[r²SCAN+rVV10 with HSE06 band edges] monolayer MoTe2 on Sn(101) (remark: this method failed a lab check: a barrier's change between two contacts, against spectra): Schottky barrier Φn = 0.517 eV, Schottky barrier Φp = 0.859 eV
[HSE06] Sb in place of Si at the interface of MoSi2(110) on Si(001), 1.12×10¹⁴ per cm² (remark: an idealized interface; the same calculation in r2SCAN failed its lab check): electron barrier change due to interface doping, ΦBn(doped) − ΦBn(clean) = -0.10 eV
[HSE06 + spin-orbit coupling] In₀.₃₁₂₅Ga₀.₆₈₇₅As₀.₄₃₇₅P₀.₅₆₂₅/In₀.₂₅Al₀.₇₅As₀.₄₃₇₅P₀.₅₆₂₅ heterojunction on Al₀.₃₇₅Ga₀.₆₂₅As(001): ΔEc (In₀.₂₅Al₀.₇₅As₀.₄₃₇₅P₀.₅₆₂₅ relative to In₀.₃₁₂₅Ga₀.₆₈₇₅As₀.₄₃₇₅P₀.₅₆₂₅) = 0.070 eV, ΔEv (In₀.₃₁₂₅Ga₀.₆₈₇₅As₀.₄₃₇₅P₀.₅₆₂₅ relative to In₀.₂₅Al₀.₇₅As₀.₄₃₇₅P₀.₅₆₂₅) = 0.407 eV, calculated Eg(In₀.₃₁₂₅Ga₀.₆₈₇₅As₀.₄₃₇₅P₀.₅₆₂₅) = 1.538 eV, calculated Eg(In₀.₂₅Al₀.₇₅As₀.₄₃₇₅P₀.₅₆₂₅) = 2.015 eV
[r²SCAN+rVV10] P4/mmm BaNb₇O₉(001)/R3m GeTe(112̄0) stack (remark: this method failed a lab check: work of separation): work of separation (WoS) = 0.80 J/m²